First-principles data

Crystal  Space group  Case  Functional  Remark  Formation energy [eV/atom]
monoclinic Ba2GeBi2  C2/m, monoclinic  -  r2SCAN+SOC  doubtful: it includes the strain energy of another functional's geometry  -0.80
tetragonal AlAg3La  I4mm, tetragonal  -  DFT-LDA  doubtful: it includes the strain energy of another functional's geometry  -0.22
HfTaS3Se  Pm  -  r2SCAN meta-GGA  doubtful: it includes the strain energy of another functional's geometry  -1.41
monoclinic InPdPt  C2/m, monoclinic  -  MS0  doubtful: it includes the strain energy of another functional's geometry  -0.47
Ca12SnSi3O4  Im-3m  -  MACE-MPA-0 (machine-learned potential)  -  -1.57
tetragonal Sn4Au5Cu  I4, tetragonal  -  r2SCAN meta-GGA  -  -0.06
monoclinic SnAg4Mg2GeSe8  C2, monoclinic  -  PET-MAD-S 1.6 (machine-learned potential)  -  -0.57
monoclinic TaNb3Zr2Ge4  Pm, monoclinic  -  LAK  doubtful: it includes the strain energy of another functional's geometry  -0.58
orthorhombic Pt2W  Cmcm, orthorhombic  -  HSE06 hybrid DFT  doubtful: it includes the strain energy of another functional's geometry  -0.40
orthorhombic Rb2SbF5  Cmcm, orthorhombic  -  SevenNet-l3i5 (machine-learned potential)  -  -2.70
orthorhombic Pd4BaB  Pnma, orthorhombic  -  DFT-LDA  doubtful: it includes the strain energy of another functional's geometry  -0.47
monoclinic MoScO4F  C2/m, monoclinic  -  r2SCAN meta-GGA  -  -2.96
monoclinic Au4Ag4Li3  Cm, monoclinic  -  vdW-DF-cx  doubtful: it includes the strain energy of another functional's geometry  -0.25
monoclinic Ga6HgCd2Hf3  C2/m, monoclinic  -  DFT (PBEsol)  -  -0.32
triclinic Bi3Sb3S2Te7  P1, triclinic  free-standing 2D crystal, 1-layer slab  rVV10  -  -0.12
trigonal GaCo3Fe2  P-3m1, trigonal  -  r2SCAN+rVV10  doubtful: it includes the strain energy of another functional's geometry  -0.27
cubic Zn2AgSc  F-43m, cubic  -  HSE06 hybrid DFT  doubtful: it includes the strain energy of another functional's geometry  -0.26
monoclinic ReWTaS6  Cm, monoclinic  free-standing 2D crystal, 1-layer slab  SevenNet-0+D3(BJ) (machine-learned potential)  -  -0.80
rhombohedral Sn2Pd3Sc2  R3m, rhombohedral  -  r2SCAN+SOC  doubtful: it includes the strain energy of another functional's geometry  -0.90
Li4IrO5  I4/m  -  HSE06 hybrid DFT  -  -1.40
monoclinic As2Sb2TeSe2  Pm, monoclinic  -  HSE06 hybrid DFT  doubtful: it includes the strain energy of another functional's geometry  -0.04
orthorhombic CuLaS2  Pnma, orthorhombic  -  HSE06 hybrid DFT  -  -1.63
tetragonal ZnCu2I4  I-42m, tetragonal  -  r2SCAN meta-GGA  -  -0.55
orthorhombic CrLaCl3F3  Fmm2, orthorhombic  -  r2SCAN+rVV10  -  -2.87
orthorhombic AgLiCs2Br2Cl2  Pmm2, orthorhombic  -  MACE-MPA-0 (machine-learned potential)  -  -1.58
tetragonal In3AlLa4O4  I4mm, tetragonal  -  DFT (PBEsol)  -  -2.09
monoclinic Y2OS2  P2_1/c, monoclinic  -  DFT-LDA  doubtful: it includes the strain energy of another functional's geometry  -2.92
tetragonal HgZn2SnS4  P-42m, tetragonal  -  r2SCAN meta-GGA  -  -0.51
monoclinic FeCaGe2O6  C2/c, monoclinic  -  r2SCAN meta-GGA  -  -2.08
monoclinic Ag2BaSiSe2Te2  C2, monoclinic  -  r2SCAN+rVV10+SOC  doubtful: it includes the strain energy of another functional's geometry  -0.75
triclinic WMoNb2S6Se2  P1, triclinic  -  vdW-DF  doubtful: it includes the strain energy of another functional's geometry  -0.98
orthorhombic Ni2Co6Fe  Immm, orthorhombic  -  DFT-LDA  doubtful: it includes the strain energy of another functional's geometry  0.07